SiBr4 + Al(CH3)3 → SiBr3CH3 + Al(CH3)2Br (gas-phase ligand exchange) by PBE0-D3(BJ)//ωB97X-D3(BJ) (remark: not checked against measurements) → Δ‡H at 298 K (singlet PES, referenced to separated reactants) 65.5 kJ mol⁻¹
amorphous InGaZnO4, In atom (bonded to 5 O; 3.28 Å from the defect) at interstitial H (charge -1; as H on metal; nearest metals Zn at 1.6 Å, In at 1.9 Å, Zn at 2.6 Å, Ga at 3.0 Å and In at 3.3 Å) by HSE06 on r2SCAN geometries (remark: such values missed their lab check, which had only other elements; a learned potential made the glass; usually not the lowest form at this charge) → ¹¹⁵In quadrupolar coupling constant C_Q 289 MHz
wz-GaN, (0001) epitaxial film, in-plane biaxial strain -3% by r2SCAN+rVV10 → average QTAIM atomic charge of Ga 1.68 e, average QTAIM atomic charge of N -1.68 e
wurtzite AlN with In on 8.33% of the cation sites, (0001) film at +3% biaxial strain, one quasi-random Al44In4N48 cell, uniform polarization reversal through the layered hexagonal structure by r2SCAN meta-GGA (remark: the same calculation in r2SCAN+rVV10 missed its lab check; real films switch at far lower fields) → E_c,int from the path's maximum slope, forward direction 27.3 MV/cm, E_c,int from the path's maximum slope, backward direction 27.2 MV/cm
1L MoS2, adsorbed fluorine at an areal density of 5.7 atoms/nm², simulation cell with a 1.40 nm² cross-section parallel to the surface by r2SCAN+rVV10 (remark: a rebuilt layer, which a real surface needn't reach; from a provisional projection; its electronic state is in doubt) → mean ICOHP per F–Mo bond, added F with 1 Mo neighbours -5.77 eV, average F–Mo ICOBI of added F atoms coordinated to 1 Mo 0.77
gas-phase dissociative ionization e⁻ + SnCl3(NEtMe) → SnCl2(NEtMe)⁺ + Cl + 2 e⁻ by B2GP-PLYP-D3(BJ)//ωB97X-D3(BJ) (remark: not checked against measurements) → E_th (thermochemical, 0 K) 11.09 eV
alpha-Al2O3 (R-3c), Au on Al's site, charge +2, no free-carrier scattering, 1e20 defects/cm³, averaged over directions by r2SCAN + T-matrix and Boltzmann transport (remark: this method missed its lab check on dopants that give free carriers; the defect's scattering is probably a little low; may not be converged in the phonon mesh) → lattice thermal conductivity (LTC) at T = 200 K 37.0 W m⁻¹ K⁻¹, lattice thermal conductivity (LTC) at T = 400 K 19.3 W m⁻¹ K⁻¹, lattice thermal conductivity (LTC) at T = 600 K 13.7 W m⁻¹ K⁻¹
gas-phase dissociative electron attachment e⁻ + HfCl3(NHMe) → HfCl3⁻ + NHMe by r2SCAN-D4//ωB97X-D3(BJ) (remark: not checked against measurements) → E_th (thermochemical, 0 K) 3.13 eV
TaCl3⁻ formation through loss of neutral OH in DEA to gaseous TaCl3(OH) by CCSD(T)//ωB97X-D3(BJ) (remark: not checked against measurements; a ground state's spin is unsure) → E_th (thermochemical, 0 K) 3.52 eV
gaseous Cd(OH)2, name: dihydroxocadmium by ωB97M-V//ωB97X-D3(BJ) → energy of the relaxed cation relative to the cation at the neutral geometry -0.34 eV, anion energy change on optimisation from the neutral molecule's geometry -0.58 eV
isolated neutral In–Pb atom pair, lowest electronic state identified by scalar-relativistic r2SCAN → HOMO eigenvalue at an interatomic distance of 0.9 Å -1.54 eV, HOMO eigenvalue at an interatomic distance of 1 Å -2.85 eV, HOMO eigenvalue at an interatomic distance of 1.1 Å -5.93 eV, HOMO eigenvalue at an interatomic distance of 1.2 Å -6.08 eV, HOMO eigenvalue at an interatomic distance of 1.3 Å -5.77 eV, HOMO eigenvalue at an interatomic distance of 1.4 Å -5.43 eV
aqueous [Co(CH4N2O)(H2O)5]²⁺ ion, octahedral, quartet, ligand bound by 1 carbonyl O; ligand, in any protonation state: urea by B3LYP-D4/C-PCM with 12 explicit outer waters (remark: a structure keeps a stray imaginary mode) → mean bond length from Co to the ligand's carbonyl O 2.095 Å, mean Co–O(aqua) distance 2.152 Å, total number of HBs donated to the outer solvating waters 12, total number of HBs accepted from the outer solvating waters 4
gaseous SO2F2, name: sulfuryl fluoride by ωB97X-D3(BJ) → S–O distance (center to ligand) 1.406 Å, S–F distance (center to ligand) 1.543 Å, fluorine–sulfur–fluorine angle 96 °, F–S–O interatomic angle 108 °, oxygen–sulfur–oxygen angle 125 °
Mo_4 cluster on the clean distorted cubic TaN(100) surface, no reaction with the surface by r2SCAN+rVV10 (remark: this method missed its lab check; rests on an intact structure that is metastable against reacting with the surface; the program warned about an electronic state; the slab's magnetism may be an artefact; a soft, vacancy-free slab, unlike the real crystal) → energy of the heaped or upright form less the flat-lying form 2.06 eV
α-cristobalite SiO2(101) with 4.9 single silanols per nm², N atom (in C12H34HfN4; bonded to H, 2 C and Hf; donating an H bond to O; N-C 1.48 Å, N-Hf 2.30 Å) of reacted Hf(NEtMe)4 (turned into C12H34HfN4 (with H2 from the slab, on O)), coverage 0.61 per nm² by r2SCAN ΔSCF on r2SCAN+rVV10 geometries (remark: not checked against measurements; other products may be lower) → E_B(N 1s) − E_B(N 1s of N bonded to 2 C and one Hf in gaseous TEMAH) 2.34 eV, initial-state component of the N 1s XPS chemical shift relative to nitrogen bonded to 2 C and Hf in gaseous tetrakis(ethylmethylamido)hafnium 2.49 eV, relaxation contribution to the N 1s chemical shift, referenced to N bonded to 2 C and one Hf in the free Hf(NEtMe)4 molecule -0.15 eV
cubic Si (#227), Pt dopant on the Si lattice site at the positive (interstitial) Frank partial, Burgers vector 1/3⟨111⟩, line along ⟨110⟩, fault plane (111), core structure: 5/7 ring, with every atom fourfold, one defect per 15.4 Å of line by dielectric-dependent r2SCAN hybrid on r2SCAN geometries (remark: the same calculation in r2SCAN missed its lab check) → dislocation binding energy of the defect with charge 0, positive if attractive 1.43 eV